{"compound": "Ni(C₂H₄)Cl adsorbed on the Ni(111) surface", "method": "RPBE//rev-vdW-DF2", "remark": "the same calculation in rev-vdW-DF2 missed its lab check", "formation energy (against Ni(s), CH4(g), HCl(g) and H2(g)) [eV]": 1.72}
{"compound": "substitutional C on the Si site near the interface of SiO₂ on the polar faces of 4H-SiC, model 3", "system": "4.7 Å into the amorphous SiO2 from interface 1, the Si face, (0001), of 4H-SiC against SiO2, at a site bonded to 4 O, Fermi level at the VBM of 4H-SiC, against graphite and Si", "method": "HSE06", "remark": "one site in one model; not checked against measurements", "formation energy (charge 0) [eV]": 7.63}
{"compound": "Ni(C₂H₄)Cl(ads) on NiAl(100) with Al termination", "method": "r²SCAN+rVV10//rev-vdW-DF2", "remark": "the same calculation in rev-vdW-DF2 missed its lab check", "formation energy (against Ni(s), CH4(g), HCl(g) and H2(g)) [eV]": -1.38}
{"compound": "O-vacancy defect near the interface of an amorphous HfO₂ film on amorphous In₂O₃", "system": "2.0 Å into the amorphous HfO2 from interface 1, at a site bonded to 3 Hf + 1 In, Fermi level at the VBM of amorphous In2O3, against O2 molecules", "method": "r2SCAN", "remark": "one site in one model; a lower state of another sort isn't counted; not converged with the cell's size; a lower structure may be missing; not checked against measurements", "formation energy (charge +2) [eV]": -0.02}
{"compound": "Al vacancy near the interface of pseudomorphic Al₀.₅Ga₀.₅N on GaN(0001)", "system": "1.6 Å into the Al0.5Ga0.5N from interface 1, the Ga face, (0001), of GaN against Al0.5Ga0.5N, at a site bonded to 4 N, Fermi level at the VBM of GaN, against fcc Al", "method": "HSE06", "remark": "one site in one model; the defect moves or rebonds away from this site; includes a wider rearrangement of the stack; a hybrid's energy for a metal is a doubtful reference; not checked against measurements", "formation energy (charge +2) [eV]": 8.06}
{"compound": "Cu(CH3N(CH3)CH2C(CH3)O)(dmap) adsorbed on Al/Cu-terminated η2-CuAl(001) (axes b < c < a)", "system": "dmap: 1-dimethylamino-2-propoxide", "method": "r²SCAN+rVV10//rev-vdW-DF2", "remark": "the same calculation in rev-vdW-DF2 missed its lab check", "formation energy (against Cu(s), CH4(g), H2O(g), NH3(g) and H2(g)) [eV]": 7.32}
{"compound": "OOH adsorbed on Ir(111) precovered with 2.5 Me-amd per nm²", "system": "1.61 nm² cell, Me-amd: N,N'-dimethylacetamidinate", "method": "rev-vdW-DF2", "remark": "this method missed its lab check on clean surfaces; an adsorbed state may be short-lived", "formation energy (against H2O(g) and H2(g)) [eV]": 2.93}
{"compound": "oxygen interstitial (O_i) in amorphous Ga-Zn oxide with Ga:Zn = 1:5", "system": "at a site where it rests at charge 0 as a peroxide ion, with O bonded to Zn at 2.02 Å, Zn at 2.03 Å, Zn at 2.10 Å, and O bonded to Zn at 1.96 Å, Zn at 2.16 Å, Fermi level at the conduction band minimum, against ½O2", "method": "r2SCAN", "remark": "a learned potential made the glass; not checked against measurements, and a related check on crystals missed; one site in one model; a lower form exists; includes a lasting rearrangement of the glass", "formation energy (charge -2) [eV]": -1.20}
{"compound": "missing Si atom close to the Al₂O₃/Si(001) heterointerface", "system": "3.0 Å into the Si from interface 2, the lower (001) face of Si against Al2O3, at a site bonded to 4 Si, Fermi level at the VBM of Si, against Si", "method": "HSE06", "remark": "one site in one model; not converged with the cell's size; not checked against measurements", "formation energy (charge -3) [eV]": 7.13}
{"compound": "CH₂CH on the Al/Ru-terminated (110) surface of RuAl", "method": "rev-vdW-DF2", "remark": "this method missed its lab check; some starts fell apart, so it may be short-lived", "formation energy (against CH4(g) and H2(g)) [eV]": 1.44}
{"compound": "SiHCl₂ on Si-terminated Mo₃Si(110) with 17.7 Mo atoms per nm² preadsorbed", "system": "1.35 nm² cell", "method": "rev-vdW-DF2", "remark": "this method missed its lab check on clean surfaces; an adsorbed state may be short-lived", "formation energy (against HCl(g), SiH4(g) and H2(g)) [eV]": -4.25, "change in adsorption energy from the clean surface (positive if weaker) [eV]": -1.39}
{"compound": "SiH2CH3 adsorbed on Si-terminated C54-TiSi2(111) precovered with 5.9 I per nm²", "system": "1.36 nm² cell", "method": "rev-vdW-DF2", "remark": "this method missed its lab check on clean surfaces; the surface itself rearranges; the layer has a lower arrangement that the search missed", "formation energy (against CH4(g), SiH4(g) and H2(g)) [eV]": -0.09, "change in adsorption energy from the clean surface (positive if weaker) [eV]": 0.19}
{"compound": "NH₂NH adsorbed on Ru(10-15) already carrying 8.9 O adatoms per square nanometre", "system": "1.35 nm² cell", "method": "RPBE//rev-vdW-DF2", "remark": "the same calculation in rev-vdW-DF2 missed its lab check on clean surfaces; the layer rearranges into a higher form than its reference, and a lower one may exist; the search may have missed a lower arrangement of the layer", "formation energy (against NH3(g) and H2(g)) [eV]": 1.54, "change in adsorption energy from the clean surface (positive if weaker) [eV]": 0.60}
{"compound": "Ga on Si's site near the interface of SiO2 on Si(001) (model 3)", "system": "1.6 Å into the amorphous SiO2 from interface 2, at a site bonded to 4 O, Fermi level at the VBM of Si, against α-Ga and Si", "method": "HSE06", "remark": "one site in one model; a hybrid's energy for a metal is a doubtful reference; not checked against measurements", "formation energy (charge -1) [eV]": 3.52}
{"compound": "interstitial Zn near the a-SiO₂/a-InGaZnO₄ interface in structure model 2", "system": "0.7 Å into the amorphous SiO2 from interface 1, bonded to 4 O at charge +2, bonded to 4 O at charge 0, Fermi level at the VBM of amorphous InGaZnO4, against hcp Zn", "method": "r2SCAN", "remark": "one site in one model; includes a wider rearrangement of the stack; not checked against measurements", "formation energy (charge 0) [eV]": -0.27}
{"compound": "oxygen interstitial (O_i) in amorphous In-Ga oxide with In:Ga = 1:5", "system": "mean over 3 sites with 2 In + 1 Ga around the defect's anion, Fermi level at the conduction band minimum, against ½O2", "method": "HSE06", "remark": "a learned potential made the glass; not checked against measurements, and a related check on crystals missed", "formation energy (charge -2) [eV]": -1.90}